DFT results

tetragonal Nb2Pt in I4/mcm, tetragonal, (101) surface, thickness t = 12.0 Å by DFT-HSE06 => electronic DOS in a window of about ±0.2 eV centered on the Fermi energy 0.769 states/eV per atom
monoclinic Mg3HfMn2N6 in C2/m, monoclinic by WC (remark: not the ground state) => maximum atom-resolved spin moment 2.794 μ_B
monoclinic TcPtO4 in P2_1/c, monoclinic by DFT-r2SCAN => electronic DOS in a window of about ±0.4 eV centered on the Fermi energy 0.465 states/eV per atom
monoclinic Co6AgCu in C2/m, monoclinic by optB88-vdW => electronic DOS in a window of about ±0.4 eV centered on the Fermi energy 1.212 states/eV per atom, spin polarization near the Fermi level -72.32 %, maximum atom-resolved spin moment 1.617 μ_B
hexagonal Nb2V3Rh in P6_3/mmc, hexagonal by optB88-vdW => electronic DOS in a window of about ±0.4 eV centered on the Fermi energy 1.142 states/eV per atom
Si2Se, neutral point defect Si(Se) in a sheet, 24-site supercell by HSE12s => computed widest gap in the density of states around E_F 0.914 eV, computed ε(lowest unoccupied) − ε(highest occupied) 0.914 eV
tetragonal BaMnPF in P4/nmm, tetragonal, (100) surface, thickness t = 7.9 Å by LDA+U => E_vac − E_F 3.1 eV
cubic LiBa2RuO6 in Fm-3m, cubic, (110) surface, thickness t = 8.5 Å by DFT-r2SCAN => average nearest-neighbor distance 2.052 Å, height difference between the highest and lowest nuclei in the film 8.175 Å, minimum nearest-neighbour distance 1.768 Å
tetragonal La2Pd4As3P in P-4m2, tetragonal by r²SCAN+SOC => electronic DOS in a window of about ±0.4 eV centered on the Fermi energy 0.358 states/eV per atom
Sc2Mn3Zn2Cd2 in Fmm2 by DFT-r2SCAN => computed energy gap 0.0 eV
hexagonal Ni2AsSe2 in P6_3/mmc, hexagonal, two-dimensional (2D) nanosheet, 1L by DFT (LDA) (remark: doubtful: it includes the strain energy of another functional's geometry) => formation enthalpy -0.2 eV atom⁻¹
1T-SnS2, point defect Ag(Sn), 1 of 9 replaced by DFT-HSE06 (remark: doubtful: it includes the strain energy of another functional's geometry) => energy of substitution 3.6 eV
Zr3CAs in Cmcm, (110) surface, 10.0 Å film by DFT-PBEsol => electronic DOS in a window of about ±0.2 eV centered on the Fermi energy 0.768 states/eV per atom
orthorhombic ScHfZr6 in Amm2, orthorhombic, neutral point defect V(Sc), vs. pure elements, 32 atoms/cell by DFT-r2SCAN => defect formation enthalpy ΔH_f 2.7 eV
tetragonal Cs2N3Br in P4/mbm, tetragonal by DFT-PBEsol => m_e* 0.69 m_0
hexagonal Ti3Ir2Zn3 in P-62m, hexagonal, neutral point defect Zn(i), vs. pure elements, 24 atoms/cell by DFT-r2SCAN => defect formation enthalpy ΔH_f -0.4 eV